Calculated properties

crystal & symmetry & functional & net magnetic moment μ [μ_B/atom] \\
\hline
ZrScFePd & I4/mmm & PBEsol & 0.03 \\